Simulation summary

| formula | space group | case | method | remark | result |
|---|---|---|---|---|---|
| layered hexagonal polymorph of Al0.67Sc0.33N (kept unbuckled) with magnesium on 6.25% of the metal sites and 2.08% of the nitrogen sites vacant for charge balance | - | stress-free, one quasi-random Al29Sc16Mg3N47 cell | HSE06 on r2SCAN+rVV10 geometries | this method missed its lab check | calculated band gap (counting any defect levels) 1.2 eV |
| amorphous HfO2 with 6.7 OH per nm² | - | reaction C4H10O3P* + H* → C4H10 + HO3P* at a full inhibitor layer of butylphosphonic acid (bound by BuPO3H2 + OH* → PC4H10O3* + H2O; 3.3 per nm²), 1.19 nm² cell | r2SCAN+rVV10 | this method missed its lab check on layers' densities and losses; one patch of a glass that a learned potential made; other bonds change too | activation barrier 3.62 eV; reaction energy (to the adsorbed products) 2.53 eV; reaction energy (to the separated products) 3.07 eV; desorption energy of the gaseous product 0.54 eV |
| reaction MnO⁺(g) → Mn⁺(g) + O(g) | - | - | ωB97M-V//ωB97X-D3(BJ) | not checked against measurements; spin-contaminated | dissociation energy at 0 K 2.57 eV |
| N-adsorbed Mo(100) (θ = 7.6 N/nm², initially adsorbate-free surface) | - | reaction N(g) → N(surface), 0.79 nm² cell | RPBE//r2SCAN+rVV10 | r2SCAN+rVV10 missed its lab check; r2SCAN+rVV10's magnetism here may be an artefact | mean reaction energy (from zero up to this coverage) -6.68 eV |
| HfSiO4 glass | - | one H2O molecule, at one cell's lowest site, centred 2.52 Å from the nearest atom of the undisturbed glass, closest contact H to O 2.16 Å | r2SCAN on r2SCAN+rVV10 geometries | not checked against measurements; a learned potential made the glass; for the intact gas, which may also react with the glass | solution energy (from the free gas, negative if bound) -1.19 eV |
| the reaction Ta(CH3CH(CH2)CH3)Cl4* + H* → TaCl4* + CH3CH(CH3)CH3* on Al-terminated Al3Ta(110) | - | - | rev-vdW-DF2 | this method missed its lab check; a lower minimum lies just before the saddle | activation barrier from the separately adsorbed reactants 0.09 eV |
| amorphous SiOₓ with x = 1.75 (modelled as Si40O70) | - | reaction Si-Si + H2O → Si-OH + H-Si of one molecule with one Si-Si bond, at one 2.32 Å bond picked for a low transition state and as typical, with the attacked Si bonded to 3 O and 1 Si, and the leaving Si to 3 O and 1 Si at angles of 103°, 111° and 119° to the bond | transition-state theory on r2SCAN+rVV10 | not checked against measurements; the glass is a bond-switching model; other bonds change too; may be several orders of magnitude too high; no tunnelling or back reaction | log10 of the rate constant in s⁻¹ (once the molecule is beside the bond, 25 °C) -21.0; log10 of the rate per bond in s⁻¹ (in equilibrium with the gas at 1 bar, 25 °C) -21.1 |
| the aqueous cleavage of the Si-O bond of Si(OH)-O at a corner of the cube Si8O12, whose other corners bear H (a cluster model of SiO2) by OH⁻ | - | 3 further explicit waters, etchant at 1 mol/L, associative path | r2SCAN-D4/SMD//B3LYP-D4 | this method missed its lab check | Gibbs energy barrier at 25 °C (largest rise from the reactants or any minimum reached first) 67.8 kJ/mol; log10 of the Eyring rate per bond in s⁻¹ (25 °C, 1 mol/L of etchant) 0.9 |
| AlN(0001) with H2O adsorbed on a quarter of the first-layer Al atoms and OH on all the others | - | surface O atom (bonded to 2 H and Al; donating 2 H bonds to O; level with the surface's top heavy atom; one of 3 alike) | r2SCAN ΔSCF on r2SCAN+rVV10 geometries | its lab check passed, but had no case like this; the slab has an unscreened polarization field; the surface is metastable, as it has a lower form | core-level O 1s binding energy (from the vacuum level, calibrated to one measured line) 538.47 eV |
| SiH2N(CH3)2* fragmentation step giving N(CH3)2* + SiH2* on a CoSi(100) slab with an Co/Si mixed termination | - | - | rev-vdW-DF2 | further bonds break past the saddle | N-Si distance in the transition state (breaking bond) 2.97 Å; magnitude of the transition state's imaginary frequency (rigid slab) 182 cm-1; net Bader charge on the adsorbate in the transition state -0.07 e; zero-point correction to the forward barrier -0.12 eV |
| amorphous 3:1:2 indium-gallium-zinc oxide | - | Ga atom (neighbours O at 1.94, 1.99, 1.99, 2.11 and 2.13 Å; H at 1.71 Å; nearest metal Ga at 2.87 Å; 1.71 Å from the defect) at an O vacancy holding two H (charge 0; as two H on metals; the missing O was bonded to 2 In and 1 Ga; nearest metals In at 1.8 Å, Ga at 2.1 Å, In at 2.4 Å, Ga at 3.1 Å and Zn at 3.4 Å) | r²SCAN | such values missed their lab check; a learned potential made the glass; includes a lasting rearrangement of the glass; the sign means little, as η is near 1 | quadrupole coupling C_Q of ⁷¹Ga 9.5 MHz; field-gradient asymmetry η 0.90 |
| rutile MgF2 | - | C_i defect | r2SCAN with HSE06 band edges | a lower state may be missing; such peaks were too low in GaN | emission peak if radiative (hole capture at charge -1) 5.24 eV |
| polar orthorhombic (Pca21) ZrO2 | - | (111) film at -1% biaxial strain | r²SCAN | not checked against measurements | lattice constant a 5.262 Å; lattice constant b 5.053 Å; lattice constant c 5.081 Å |
| gaseous Rh(PF3)4 | - | name: tetrakis(trifluorophosphine)rhodium | ωB97M-V//ωB97X-D3(BJ) | - | change in the cation's energy on relaxing from the neutral's geometry -1.38 eV; change in the anion's energy on relaxing from the neutral's geometry -1.05 eV |
| Al(CH3CH(CH2)CH3)2F* on RhAl(110) with mixed Al/Rh termination | - | - | detailed balance with unit sticking on optB88-vdW//rev-vdW-DF2 | the same calculation in rev-vdW-DF2 missed its lab check on binding energies | log10 of the desorption rate constant in s⁻¹ (200 °C) -4.5; log10 of the desorption rate constant in s⁻¹ (300 °C) -0.3; log10 of the desorption rate constant in s⁻¹ (400 °C) 2.6 |
| HfZrO4 | Pc | interstitial H, polar orthorhombic phase, Hf and Zr in alternate (001) planes, charge +1 | r²SCAN | - | Bader charge of O (one atom 1.0 Å from the defect's centre) -1.36 e; Bader charge of O (one atom 2.0 Å from the defect's centre) -1.35 e; Bader charge of O (one atom 2.2 Å from the defect's centre) -1.33 e; Bader charge of Zr (one atom 2.4 Å from the defect's centre) 2.65 e; Bader charge of Hf (one atom 2.5 Å from the defect's centre) 2.65 e; Bader charge of O (mean over 3 atoms 2.5 Å from the defect's centre) -1.34 e |
| amorphous Al2O3 with 7.2 OH per nm² | - | reaction O-H* + Zr(NMe2)4 → O-Zr(NMe2)3* + HNMe2 (Zr(NMe2)4 = tetrakis(dimethylamido)zirconium), 1.11 nm² cell | ωB97M-V//r2SCAN+rVV10 | r2SCAN+rVV10 missed its lab check on barriers; crowded by its periodic images; one patch of a glass that a learned potential made; the slab has a lower form | transition-state energy (relative to the separated reactants) -2.07 eV |
| amorphous 1:3:2 indium-gallium-zinc oxide | - | Ga atom (bonded to 4 O; 3.01 Å from the defect) at an O vacancy holding one H (charge +1; as H on metal; the missing O was bonded to 2 In and 1 Ga; nearest metals Ga at 1.8 Å, In at 2.1 Å, In at 2.2 Å, Ga at 3.1 Å and Ga at 3.2 Å) | HSE06 on r2SCAN geometries | such values missed their lab check; a learned potential made the glass; the sign means little, as η is near 1 | quadrupole coupling C_Q of ⁷¹Ga 21.2 MHz |
| Ru | P63/mmc | free-standing 0.85 nm thick (0001) film, 4 atomic layers | r²SCAN | - | relaxed interlayer spacing (layers 1 and 2 from the top) 2.051 Å; relaxed interlayer spacing (layers 2 and 3 from the top) 2.150 Å; relaxed interlayer spacing (layers 3 and 4 from the top) 2.051 Å |
| gas-phase reaction MoCl4(OiPr) → MoCl4 + OiPr | - | - | a collision-limit estimate on CCSD(T)//PBE0-D3(BJ) | not checked against measurements | log10 of an upper bound on the high-pressure rate constant in s⁻¹ (200 °C) -8.8; log10 of an upper bound on the high-pressure rate constant in s⁻¹ (300 °C) -4.0; log10 of an upper bound on the high-pressure rate constant in s⁻¹ (400 °C) -0.6 |
| amorphous Si3N4 with surface densities of 4.3 NH2 and 4.3 NH per nm² | - | H2 adsorbed on a full inhibitor layer of acetic acid (bound by AcOH + NH2* → C2H3O2* + NH3; 4.3 per nm²), 1.16 nm² cell | r2SCAN+rVV10 | one patch of a glass that a learned potential made; the slab has a lower form | shortest distance from the molecule's H to the surface's C 2.80 Å; net Bader charge of the adsorbed molecule 0.00 e |
| oxygen vacancy near the SiO2/Si(111) interface | - | 3.8 Å into the amorphous SiO2 from interface 2, at a site bonded to 2 Si | HSE06 | one site in one model; this method missed its lab check | isotropic Si-29 hyperfine coupling of the atom with the most spin (charge state +1) -1207.1 MHz |
| LaCl2⁺ + NCO + 2e⁻ channel in electron ionization of gas-phase LaCl2(NCO) | - | - | ωB97M-V//ωB97X-D3(BJ) | not checked against measurements | thermochemical threshold energy at 0 K 11.16 eV |
| OH-terminated amorphous SiO2 (4.1 OH nm⁻²) | - | C atom (in C2H6Al; bonded to 3 H and Al; one of 2 alike) of reacted AlHMe2 (split into C2H6Al (on O) and H (on Si)), coverage 0.69 per nm² | HSE06 ΔSCF on r2SCAN+rVV10 geometries | its lab check passed, but had no case like this; one small patch, and a learned potential made the glass; the surface is metastable, as it has a lower form; other products may be lower | core-level C 1s binding energy (from the vacuum level of the adsorbate-free surface, calibrated to one measured line) 288.84 eV |
| Gd-substituted wurtzite Al0.83Sc0.17N (16.7% cation-site substitution) | - | stress-free, one quasi-random Al32Sc8Gd8N48 cell | HSE06 on r2SCAN+rVV10 geometries | this method missed its lab check; 4f levels left out | calculated band gap (counting any defect levels) 4.1 eV |
| gas-phase dissociation ReO2(OMe) → ReO(OMe) + O | - | - | r2SCAN-D4//ωB97X-D3(BJ) | not checked against measurements | bond dissociation energy at 0 K 7.22 eV |
| one H atom captured by and sitting in an O vacancy of amorphous InGaZnO4 | - | mean over sites | DD-PBE0 | a learned potential made the glass; not checked against measurements; leaves out levels buried in the valence band, so may be too shallow; some of its traps are shallow in r2SCAN, and may ionise in a larger cell | filled Kohn-Sham defect level relative to the conduction band minimum (charge -1) -1.59 eV |
| Ni substituting for one Cu atom at a depth of 2.5 Å in Cu(110) | - | - | RPBE on rescaled rev-vdW-DF2 geometries | the same calculation in rev-vdW-DF2 missed its lab check on pure metals | substitution energy (Ni taken from ferromagnetic solid Ni, Cu returned to solid Cu) 0.04 eV; segregation energy (from the like site 3.7 Å deep, negative if this site is favored) 0.07 eV |
| anatase-structured TiO2 | - | (112) film at +3% biaxial strain, space group C2/c | LDA | not checked against measurements | strain energy relative to the stress-free cell 42.7 meV per formula unit; mean in-plane stress (positive if tensile) 6.8 GPa |
| gas-phase dissociative electron attachment e⁻ + MeCp → C5H4⁻ (SMILES [C]1C=CC=C1) + CH3 | - | parent molecule: methylcyclopentadienyl radical | r2SCAN-D4//ωB97X-D3(BJ) | not checked against measurements | thermochemical threshold energy at 0 K 2.55 eV |
| bulk In2O3 | Ia-3 | etch reaction 1/2 In2O3(s) + 3 HCl(g) + DME(g) → InCl3(DME)(g) + 1.5 H2O(g) (DME = 1,2-dimethoxyethane) | ωB97M-V//r2SCAN+rVV10 | only r2SCAN+rVV10 has a lab check's verdict; the last uptake includes an O atom's return to its site | overall reaction energy per atom removed -1.46 eV |
| 4H-SiC | P63mc | O migration by the vacancy mechanism, path: the lowest for long-range travel within one plane, on C's site, paired with a vacancy of C, charge +2 | PBEsol | not checked against measurements | migration barrier 3.72 eV |